Computed values

rev-vdW-DF2 gives the band of the bend of OH bonded to two Hf (the highest in wavenumber of 5 such; one mode per cell) at the reacting site after the step O-H* + TiCl4 → O-TiCl3* + HCl on hydroxylated (-111)-oriented monoclinic HfO2 surface with 2.3 × 10¹⁴ terminal and 2.3 × 10¹⁴ bridging OH per cm² (lateral cell size 1.3 nm²) (remark: not checked against measurements; the product may have lower forms) an infrared intensity (per cell, field normal to the surface) of 0.8 km/mol.
r2SCAN gives the C_As–H_i pair in aluminium arsenide (charge -2, C2v symmetry, local vibrational mode: the 11th highest of 14, mostly of atoms other than the defect's H and C, in a phonon gap) a share of the mode's kinetic energy (on an Al 1.98 Å from the defect's C, the higher in share of 2 such) of 0.30, a share of the mode's kinetic energy (on an Al 1.98 Å from the defect's C, the lower in share of 2 such) of 0.27, a share of the mode's kinetic energy (on an Al 1.79 Å from the defect's H, the higher in share of 2 such) of 0.08, a share of the mode's kinetic energy (on an Al 1.79 Å from the defect's H, the lower in share of 2 such) of 0.07, a share of the mode's kinetic energy (on a nearby As, the higher in share of 2 such) of 0.04 and a share of the mode's kinetic energy (on a nearby As, the lower in share of 2 such) of 0.03.
PBEsol gives the band of the symmetric C-H stretch of CH3 bonded to C (one mode per cell) at the reacting site after the step O-H* + SiMe3(OEt) → O-SiMe2(OEt)* + CH4 on α-cristobalite SiO2(101) slab bearing 4.9 single silanols (≡Si-OH) per square nanometer of surface (lateral cell size 1.6 nm²) (remark: not checked against measurements; the product may have lower forms; rough, from few k-points) an infrared intensity (per cell, summed over both in-plane directions) of 6.6 km/mol.
r2SCAN predicts that an O atom (bonded to 1 In and 3 Ga at 1.87 to 2.41 Å) in amorphous In-Ga-Zn oxide (In:Ga:Zn = 1:2:1) (defect-free, quenched sample 8) (remark: such values missed their lab check; a learned potential made the glass) has a quadrupole coupling C_Q of ¹⁷O of 3.62 MHz and a field-gradient asymmetry η of 0.37.